Relaxed structures from a DFT study of Nb on Al's site at the 1/2⟨110⟩ 60° dislocation in Al (Fm-3m)

They can include metastable forms and reference structures, such as a clean host or a free molecule. Learned potentials proposed many of the starting structures, and made any amorphous part.

The defect in the dipole's cell (Al629Nb), relaxed in PBEsol with the first 423 atoms held:
630
Lattice="43.3893 0 -0.7098 1.2841 27.7781 0.7352 0 0 8.5178" pbc="T T T"
Al 25.912 0.876 -0.267
Al 20.826 1.059 -0.305
Al 42.283 10.453 -0.291
Al 39.009 12.646 -0.262
Al 30.989 0.85 -0.162
Al 27.617 3.15 -0.191
Al 22.583 3.271 -0.233
Al 24.313 5.518 -0.17
Al 40.767 8.048 -0.192
Al 37.442 10.248 -0.186
Al 36.067 0.99 -0.058
Al 32.639 3.179 -0.118
Al 37.671 3.33 -0.068
Al 29.294 5.449 -0.14
Al 34.268 5.519 -0.109
Al 39.254 5.678 -0.104
Al 35.867 7.873 -0.133
Al 41.154 1.187 -0.003
Al 42.734 3.523 -0.03
Al 2.209 8.272 0.344
Al 3.698 10.674 0.251
Al 0.896 5.864 0.652
Al 35.736 26.431 0.666
Al 2.873 1.386 0.794
Al 4.491 3.717 0.83
Al 39.265 24.295 0.781
Al 44.328 24.488 0.819
Al 40.845 26.63 0.753
Al 41.233 19.77 0.943
Al 42.745 22.14 0.854
Al 8.019 1.49 0.991
Al 42.991 15.171 1.014
Al 39.718 17.365 1.043
Al 23.372 0.953 1.127
Al 18.273 1.177 1.109
Al 13.153 1.408 1.09
Al 9.747 3.768 1.118
Al 6.125 5.994 1.135
Al 41.42 12.756 1.096
Al 28.449 0.841 1.194
Al 25.104 3.194 1.203
Al 20.053 3.373 1.179
Al 14.944 3.61 1.175
Al 21.814 5.596 1.242
Al 43.195 8.152 1.166
Al 39.868 10.345 1.187
Al 33.527 0.907 1.316
Al 30.129 3.143 1.265
Al 35.153 3.246 1.332
Al 26.805 5.466 1.262
Al 31.78 5.468 1.298
Al 36.758 5.592 1.316
Al 16.768 5.804 1.251
Al 41.759 5.77 1.322
Al 11.492 6.012 1.274
Al 18.676 8.045 1.302
Al 38.322 7.954 1.264
Al 13.914 8.303 1.338
Al 38.609 1.086 1.392
Al 40.196 3.424 1.367
Al 9.278 8.399 1.398
Al 15.6 10.571 1.396
Al 10.841 10.766 1.463
Al 12.485 13.056 1.479
Al 14.131 15.335 1.505
Al 9.285 15.421 1.545
Al 15.8 17.611 1.541
Al 2.543 26.828 1.519
Al 4.59 8.361 1.597
Al 6.091 10.733 1.584
Al 7.673 13.087 1.55
Al 4.438 15.35 1.617
Al 1.169 17.57 1.647
Al 6.042 17.709 1.586
Al 10.927 17.733 1.557
Al 2.744 19.945 1.594
Al 12.593 20.028 1.586
Al 7.667 20.05 1.58
Al 4.342 22.299 1.57
Al 14.298 22.302 1.631
Al 9.317 22.37 1.6
Al 5.97 24.639 1.578
Al 7.621 26.969 1.622
Al 2.851 12.971 1.67
Al 16.026 24.549 1.694
Al 10.992 24.67 1.651
Al 12.698 26.944 1.728
Al 1.298 10.569 1.763
Al 17.784 26.762 1.766
Al 1.9 3.621 2.147
Al 38.295 26.529 2.14
Al 0.314 1.288 2.159
Al 3.465 5.945 2.217
Al 36.709 24.197 2.152
Al 41.802 24.394 2.223
Al 43.389 26.731 2.198
Al 5.437 1.463 2.298
Al 43.678 19.864 2.326
Al 40.24 22.048 2.268
Al 7.12 3.751 2.441
Al 43.83 12.869 2.449
Al 42.132 17.473 2.403
Al 20.826 1.059 2.534
Al 15.714 1.298 2.523
Al 10.59 1.477 2.476
Al 42.283 10.453 2.548
Al 40.58 15.061 2.495
Al 25.912 0.876 2.572
Al 27.617 3.15 2.649
Al 22.583 3.271 2.606
Al 17.508 3.488 2.596
Al 12.357 3.721 2.583
Al 40.767 8.048 2.648
Al 39.009 12.646 2.577
Al 30.989 0.85 2.677
Al 32.639 3.179 2.722
Al 29.294 5.449 2.7
Al 24.312 5.518 2.669
Al 34.268 5.519 2.73
Al 19.304 5.694 2.663
Al 39.254 5.678 2.736
Al 14.176 5.92 2.684
Al 8.78 6.023 2.666
Al 35.867 7.873 2.706
Al 16.274 8.166 2.736
Al 37.442 10.248 2.653
Al 36.067 0.99 2.781
Al 41.154 1.187 2.837
Al 37.671 3.33 2.771
Al 42.734 3.523 2.809
Al 11.592 8.408 2.785
Al 17.988 10.436 2.791
Al 13.221 10.698 2.846
Al 6.946 8.365 2.88
Al 8.466 10.761 2.934
Al 14.886 12.964 2.875
Al 10.078 13.096 2.929
Al 16.541 15.235 2.907
Al 11.711 15.399 2.942
Al 5.264 13.044 3.023
Al 6.861 15.402 2.995
Al 3.602 17.651 3.031
Al 8.484 17.739 2.988
Al 13.367 17.689 2.969
Al 5.204 20.01 3.003
Al 15.051 19.967 3.008
Al 10.131 20.057 3.002
Al 1.852 22.226 2.984
Al 6.83 22.35 3.002
Al 11.806 22.353 3.037
Al 3.457 24.572 2.968
Al 8.481 24.676 3.034
Al 5.082 26.911 2.983
Al 3.698 10.674 3.091
Al 2.017 15.271 3.087
Al 16.796 22.224 3.058
Al 18.557 24.448 3.121
Al 13.506 24.626 3.097
Al 10.161 26.978 3.105
Al 2.209 8.272 3.184
Al 20.337 26.644 3.191
Al 15.237 26.868 3.173
Al 0.896 5.864 3.491
Al 35.736 26.431 3.505
Al 2.873 1.386 3.633
Al 39.265 24.295 3.62
Al 40.845 26.63 3.592
Al 4.491 3.717 3.669
Al 42.745 22.14 3.694
Al 44.328 24.488 3.658
Al 8.019 1.49 3.83
Al 41.233 19.77 3.782
Al 18.273 1.177 3.948
Al 13.153 1.408 3.929
Al 41.42 12.756 3.935
Al 42.991 15.171 3.853
Al 39.718 17.365 3.882
Al 28.449 0.841 4.033
Al 23.372 0.953 3.966
Al 25.104 3.194 4.042
Al 20.053 3.373 4.018
Al 14.944 3.61 4.014
Al 9.747 3.768 3.958
Al 6.125 5.994 3.974
Al 43.195 8.152 4.005
Al 39.868 10.345 4.027
Al 30.129 3.143 4.105
Al 26.805 5.466 4.102
Al 31.78 5.468 4.137
Al 21.814 5.596 4.082
Al 16.768 5.804 4.09
Al 11.492 6.012 4.114
Al 18.676 8.045 4.142
Al 38.322 7.954 4.104
Al 33.527 0.907 4.155
Al 38.609 1.086 4.231
Al 35.153 3.246 4.171
Al 40.196 3.424 4.206
Al 36.758 5.592 4.155
Al 41.759 5.77 4.161
Al 13.914 8.303 4.177
Al 9.278 8.399 4.238
Al 15.6 10.571 4.235
Al 10.841 10.766 4.302
Al 12.485 13.056 4.318
Al 14.131 15.335 4.344
Al 4.59 8.361 4.436
Al 6.091 10.733 4.423
Al 7.673 13.087 4.389
Al 9.285 15.421 4.384
Al 15.8 17.611 4.38
Al 6.042 17.709 4.425
Al 10.927 17.733 4.397
Al 2.744 19.945 4.433
Al 12.593 20.028 4.425
Al 7.667 20.05 4.419
Al 4.342 22.299 4.409
Al 9.317 22.37 4.44
Al 5.97 24.639 4.417
Al 2.543 26.828 4.358
Al 2.851 12.971 4.509
Al 4.438 15.35 4.456
Al 1.169 17.57 4.487
Al 14.298 22.302 4.47
Al 16.026 24.549 4.533
Al 10.992 24.67 4.49
Al 7.621 26.969 4.461
Al 1.298 10.569 4.602
Al 17.784 26.762 4.605
Al 12.698 26.944 4.567
Al 0.314 1.288 4.998
Al 1.9 3.621 4.986
Al 36.709 24.197 4.991
Al 38.295 26.529 4.98
Al 43.389 26.731 5.037
Al 5.437 1.463 5.137
Al 3.465 5.945 5.056
Al 40.24 22.048 5.107
Al 41.802 24.394 5.062
Al 42.132 17.473 5.243
Al 43.678 19.864 5.165
Al 10.59 1.477 5.316
Al 7.12 3.751 5.281
Al 43.83 12.869 5.289
Al 40.58 15.061 5.334
Al 25.912 0.876 5.411
Al 20.826 1.059 5.374
Al 15.714 1.298 5.362
Al 22.583 3.271 5.445
Al 17.508 3.488 5.436
Al 12.357 3.721 5.422
Al 42.283 10.453 5.387
Al 39.009 12.646 5.417
Al 30.989 0.85 5.516
Al 27.617 3.15 5.488
Al 29.294 5.449 5.539
Al 24.312 5.518 5.508
Al 19.304 5.694 5.502
Al 14.176 5.92 5.523
Al 8.78 6.023 5.506
Al 35.867 7.873 5.545
Al 40.767 8.048 5.487
Al 37.442 10.248 5.493
Al 36.067 0.99 5.62
Al 32.639 3.179 5.561
Al 37.671 3.33 5.61
Al 42.734 3.523 5.648
Al 34.268 5.519 5.57
Al 39.254 5.678 5.575
Al 16.274 8.166 5.576
Al 11.592 8.408 5.624
Al 17.988 10.436 5.63
Al 41.154 1.187 5.676
Al 6.946 8.365 5.72
Al 13.221 10.698 5.685
Al 14.886 12.964 5.714
Al 16.541 15.235 5.746
Al 8.466 10.761 5.773
Al 10.078 13.096 5.768
Al 6.861 15.402 5.835
Al 11.711 15.399 5.781
Al 8.484 17.739 5.827
Al 13.367 17.689 5.809
Al 5.204 20.01 5.842
Al 15.051 19.967 5.847
Al 10.131 20.057 5.841
Al 1.852 22.226 5.823
Al 6.83 22.35 5.841
Al 3.457 24.572 5.807
Al 5.082 26.911 5.823
Al 3.698 10.674 5.93
Al 5.264 13.044 5.863
Al 2.017 15.271 5.926
Al 3.602 17.651 5.871
Al 16.796 22.224 5.897
Al 11.806 22.353 5.877
Al 13.506 24.626 5.936
Al 8.481 24.676 5.873
Al 10.161 26.978 5.945
Al 2.209 8.272 6.023
Al 18.557 24.448 5.96
Al 20.337 26.644 6.031
Al 15.237 26.868 6.012
Al 0.896 5.864 6.33
Al 35.736 26.431 6.344
Al 40.845 26.63 6.432
Al 2.873 1.386 6.472
Al 4.491 3.717 6.508
Al 42.745 22.14 6.533
Al 39.265 24.295 6.459
Al 44.328 24.488 6.497
Al 41.233 19.77 6.622
Al 8.019 1.49 6.669
Al 42.991 15.171 6.692
Al 39.718 17.365 6.722
Al 23.372 0.953 6.806
Al 18.273 1.177 6.787
Al 13.153 1.408 6.769
Al 9.747 3.768 6.797
Al 6.125 5.994 6.814
Al 43.195 8.152 6.845
Al 41.42 12.756 6.775
Al 28.449 0.841 6.873
Al 30.129 3.143 6.944
Al 25.104 3.194 6.882
Al 20.053 3.373 6.858
Al 14.944 3.61 6.853
Al 26.805 5.466 6.941
Al 21.814 5.596 6.921
Al 16.768 5.804 6.929
Al 38.322 7.954 6.943
Al 39.868 10.345 6.866
Al 33.527 0.907 6.995
Al 35.153 3.246 7.01
Al 40.196 3.424 7.046
Al 31.78 5.468 6.976
Al 36.758 5.592 6.995
Al 41.759 5.77 7
Al 11.493 6.012 6.953
Al 18.676 8.045 6.981
Al 13.914 8.303 7.016
Al 38.609 1.086 7.071
Al 9.278 8.399 7.077
Al 15.6 10.571 7.074
Al 10.841 10.766 7.142
Al 7.673 13.087 7.228
Al 12.485 13.056 7.157
Al 14.131 15.335 7.183
Al 9.285 15.421 7.223
Al 15.8 17.611 7.219
Al 10.927 17.733 7.236
Al 4.342 22.299 7.248
Al 2.543 26.828 7.197
Al 4.59 8.361 7.275
Al 6.091 10.733 7.262
Al 2.851 12.971 7.348
Al 4.438 15.35 7.295
Al 1.169 17.57 7.326
Al 6.042 17.709 7.265
Al 2.744 19.945 7.273
Al 12.593 20.028 7.264
Al 7.667 20.05 7.258
Al 14.298 22.302 7.31
Al 9.317 22.37 7.279
Al 5.97 24.639 7.256
Al 10.992 24.67 7.33
Al 7.621 26.969 7.301
Al 1.298 10.569 7.442
Al 16.026 24.549 7.372
Al 17.784 26.762 7.445
Al 12.698 26.944 7.406
Al 0.314 1.288 7.838
Al 1.9 3.621 7.826
Al 36.709 24.197 7.831
Al 38.295 26.529 7.819
Al 3.465 5.945 7.895
Al 40.24 22.048 7.947
Al 41.802 24.394 7.901
Al 43.389 26.731 7.876
Al 5.437 1.463 7.977
Al 43.678 19.864 8.005
Al 7.12 3.751 8.12
Al 43.83 12.869 8.128
Al 42.132 17.473 8.082
Al 15.714 1.298 8.202
Al 10.59 1.477 8.155
Al 40.58 15.061 8.174
Al 17.508 3.488 8.275
Al 12.357 3.721 8.262
Al 19.304 5.694 8.341
Al 8.78 6.023 8.345
Al 14.176 5.92 8.362
Al 16.274 8.166 8.415
Al 11.592 8.408 8.464
Al 17.988 10.436 8.47
Al 13.221 10.698 8.524
Al 6.946 8.365 8.559
Al 8.466 10.761 8.613
Al 14.886 12.964 8.553
Al 10.078 13.096 8.607
Al 16.541 15.235 8.586
Al 11.711 15.399 8.621
Al 13.367 17.689 8.648
Al 3.457 24.572 8.647
Al 5.264 13.044 8.702
Al 6.861 15.402 8.674
Al 3.602 17.651 8.71
Al 8.484 17.739 8.667
Al 5.204 20.01 8.681
Al 15.051 19.967 8.687
Al 10.131 20.057 8.68
Al 1.852 22.226 8.663
Al 16.796 22.224 8.737
Al 6.83 22.35 8.681
Al 11.806 22.353 8.716
Al 8.481 24.676 8.713
Al 5.082 26.911 8.662
Al 2.017 15.271 8.766
Al 18.557 24.448 8.8
Al 13.506 24.626 8.776
Al 10.161 26.978 8.784
Al 20.337 26.644 8.87
Al 15.237 26.868 8.852
Al 34.194 12.45 -0.155
Al 26.023 7.794 -0.125
Al 30.944 7.766 -0.119
Al 21.11 7.943 -0.125
Al 27.689 10.113 -0.095
Al 32.572 10.103 -0.122
Al 22.815 10.216 -0.078
Al 29.34 12.42 -0.082
Al 30.988 14.694 -0.09
Al 24.488 12.495 -0.045
Al 26.151 14.811 -0.021
Al 29.373 19.375 0.057
Al 24.684 19.577 0.129
Al 27.026 21.792 0.19
Al 32.458 21.818 0.303
Al 28.83 24.024 0.334
Al 23.648 24.226 0.282
Al 25.456 26.413 0.371
Al 30.577 26.322 0.466
Al 34.112 24.094 0.632
Al 37.709 21.954 0.806
Al 38.175 14.947 1.143
Al 36.405 19.543 1.124
Al 36.602 12.541 1.217
Al 34.921 17.137 1.218
Al 28.479 7.764 1.296
Al 33.406 7.806 1.298
Al 23.563 7.857 1.292
Al 25.252 10.138 1.328
Al 30.125 10.083 1.312
Al 35.012 10.16 1.271
Al 31.772 12.4 1.308
Al 33.375 14.749 1.284
Al 20.393 10.321 1.354
Al 26.907 12.454 1.359
Al 22.074 12.596 1.389
Al 17.279 12.84 1.432
Al 28.547 14.752 1.359
Al 23.746 14.872 1.424
Al 30.173 17.038 1.363
Al 25.414 17.133 1.43
Al 31.683 19.444 1.42
Al 18.944 15.116 1.466
Al 20.635 17.391 1.508
Al 27.043 19.385 1.49
Al 22.333 19.675 1.571
Al 17.502 19.879 1.587
Al 29.783 21.773 1.607
Al 24.382 21.927 1.631
Al 19.296 22.128 1.638
Al 26.237 24.099 1.715
Al 21.092 24.339 1.704
Al 31.463 24.059 1.845
Al 28.014 26.341 1.82
Al 22.895 26.528 1.778
Al 33.162 26.348 2.001
Al 35.134 21.87 2.08
Al 38.809 19.667 2.427
Al 37.321 17.247 2.541
Al 35.77 14.842 2.638
Al 26.019 7.792 2.714
Al 30.942 7.769 2.72
Al 21.11 7.941 2.715
Al 27.688 10.089 2.739
Al 32.567 10.103 2.719
Al 34.184 12.456 2.687
Al 32.53 17.071 2.722
Al 34.032 19.446 2.712
Al 22.812 10.21 2.757
Al 29.331 12.4 2.754
Al 24.475 12.476 2.793
Al 19.673 12.714 2.831
Al 26.121 14.746 2.829
Al 30.94 14.726 2.754
Al 27.791 17.041 2.801
Al 21.338 14.993 2.863
Al 23.028 17.267 2.905
Al 18.222 17.508 2.946
Al 29.37 19.43 2.923
Al 24.732 19.52 2.945
Al 19.938 19.776 2.999
Al 27.068 21.792 3.033
Al 32.47 21.822 3.138
Al 21.827 22.024 3.052
Al 23.657 24.221 3.126
Al 28.838 24.046 3.172
Al 25.455 26.417 3.209
Al 30.582 26.324 3.305
Al 34.112 24.096 3.473
Al 37.71 21.957 3.645
Al 38.177 14.948 3.983
Al 36.411 19.546 3.964
Al 28.478 7.765 4.139
Al 33.407 7.804 4.137
Al 23.562 7.856 4.132
Al 35.008 10.163 4.11
Al 31.753 12.413 4.147
Al 36.597 12.543 4.054
Al 33.352 14.765 4.119
Al 34.925 17.136 4.056
Al 25.246 10.13 4.171
Al 30.126 10.081 4.152
Al 20.393 10.319 4.194
Al 26.899 12.406 4.198
Al 22.069 12.589 4.234
Al 28.519 14.741 4.219
Al 30.135 17.069 4.218
Al 17.283 12.838 4.272
Al 23.717 14.849 4.261
Al 18.943 15.115 4.307
Al 25.425 17.098 4.278
Al 20.632 17.39 4.347
Al 27.053 19.369 4.338
Al 31.705 19.451 4.259
Al 22.355 19.662 4.402
Al 17.499 19.88 4.425
Al 29.809 21.798 4.45
Al 24.418 21.904 4.456
Al 19.3 22.126 4.477
Al 21.097 24.338 4.541
Al 26.241 24.105 4.555
Al 22.892 26.531 4.617
Al 31.474 24.062 4.686
Al 28.018 26.343 4.661
Al 33.168 26.353 4.843
Al 35.139 21.872 4.923
Al 38.808 19.665 5.268
Al 37.32 17.245 5.381
Al 34.18 12.458 5.524
Al 35.768 14.842 5.473
Al 26.019 7.791 5.555
Al 30.941 7.768 5.561
Al 21.111 7.942 5.553
Al 27.687 10.085 5.587
Al 32.568 10.102 5.554
Al 22.812 10.212 5.603
Al 29.333 12.398 5.594
Al 24.475 12.475 5.634
Al 26.118 14.744 5.644
Al 30.935 14.732 5.601
Al 32.533 17.069 5.551
Al 34.037 19.449 5.555
Al 19.674 12.714 5.674
Al 21.34 14.993 5.709
Al 27.774 17.052 5.71
Al 23.03 17.267 5.741
Al 29.364 19.42 5.717
Al 18.222 17.509 5.787
Al 24.724 19.531 5.801
Al 19.939 19.776 5.833
Al 27.069 21.791 5.864
Al 21.821 22.03 5.886
Al 32.452 21.809 5.982
Al 28.838 24.038 6.015
Al 23.655 24.223 5.957
Al 30.583 26.325 6.145
Al 25.455 26.417 6.051
Al 34.107 24.093 6.312
Al 37.711 21.954 6.487
Al 38.174 14.948 6.821
Al 36.41 19.543 6.805
Al 35.011 10.16 6.948
Al 36.6 12.541 6.893
Al 34.923 17.136 6.894
Al 28.48 7.763 6.98
Al 33.406 7.805 6.977
Al 23.565 7.857 6.971
Al 25.252 10.136 7.015
Al 30.125 10.079 6.994
Al 20.393 10.32 7.033
Al 31.77 12.399 6.981
Al 26.908 12.451 7.039
Al 33.372 14.753 6.951
Al 22.074 12.596 7.077
Al 17.279 12.839 7.112
Al 28.542 14.755 7.073
Al 23.747 14.87 7.099
Al 18.945 15.117 7.149
Al 30.162 17.046 7.061
Al 25.408 17.147 7.138
Al 31.682 19.434 7.099
Al 20.637 17.391 7.185
Al 27.031 19.407 7.199
Al 22.333 19.682 7.239
Al 17.503 19.879 7.265
Al 29.757 21.755 7.298
Al 24.382 21.927 7.29
Al 19.296 22.13 7.315
Al 26.241 24.095 7.39
Al 21.09 24.342 7.38
Al 31.455 24.049 7.521
Al 28.016 26.336 7.502
Al 22.893 26.528 7.456
Al 33.16 26.345 7.681
Al 35.133 21.868 7.76
Al 38.809 19.667 8.108
Al 37.319 17.247 8.219
Al 35.772 14.838 8.313
Al 32.542 17.052 8.395
Al 34.025 19.447 8.389
Al 19.675 12.717 8.511
Al 21.353 14.998 8.546
Nb 27.803 17.083 8.511
Al 23.027 17.287 8.583
Al 18.223 17.508 8.626
Al 19.935 19.781 8.675
Al 21.813 22.033 8.73
